First-principles data

Compound, Case, Method, Remark, Result
V_Ga near the HfO2/GaN(0001) interface, "6.1 Å into GaN from interface 1, Ga-face GaN (0001) / HfO2, 4-fold N coordination", HSE06, one site in one model; the defect moves or rebonds away from this site; this method missed its lab check, "(+3/0) charge transition level above the a-HfO2 VBM 2.15 eV; trap depth below the conduction band of amorphous HfO2, +3/0 transition 3.41 eV"
an O vacancy with added NH near the interface of amorphous HfO2 on amorphous SiO2, 1.2 Å into the amorphous HfO2 from interface 1, r2SCAN, one site in one model; a metastable level in HSE06; the passivant doesn't stay bonded at the defect; the defect moves or rebonds away from this site; includes a wider rearrangement of the stack; an unsure charge correction; the same calculation in HSE06 missed its lab check, (+4/+3) charge transition level above the a-HfO2 VBM 1.08 eV
interstitial O near the interface of amorphous HfO2 on amorphous Al2O3, "3.1 Å into the amorphous HfO2 from interface 1, bonded to 2 Hf + 1 O at charge +2, bonded to 3 Hf at charge -2", r2SCAN, one site in one model; one charge is only metastable; the glass itself may hold the carrier; includes a wider rearrangement of the stack; the defect moves or rebonds away from this site; not converged with the cell's size; the same calculation in HSE06 missed its lab check, (+1/0) charge transition level above the a-HfO2 VBM -0.28 eV
arsenic on the gallium site near the HfO2/GaAs(110) interface, "7.1 Å deep in GaAs at the lower interface 2, GaAs(110)/HfO2, 4 As neighbours", HSE06, one site in one model; one charge is only metastable; this method missed its lab check, "(0/-2) charge transition level above the a-HfO2 VBM 4.65 eV; trap depth below the conduction band of amorphous HfO2, 0/-2 transition 0.91 eV; -1/-2 trap level above the GaAs valence band edge 1.35 eV; (-1/-2) charge transition level below the CBM of GaAs -0.10 eV; (-1/-2) charge transition level above the a-HfO2 VBM 4.54 eV; trap depth below the conduction band of amorphous HfO2, -1/-2 transition 1.01 eV"
P vacancy near the HfO2/In-terminated InP(001) interface, "2.0 Å into the InP from interface 2, the lower cation-terminated (001) face of InP against HfO2, at a site bonded to 4 In", HSE06, one site in one model; a metastable level; this method missed its lab check, "(+2/+1) charge transition level above the a-HfO2 VBM 1.79 eV; trap depth below the conduction band of amorphous HfO2, +2/+1 transition 3.76 eV"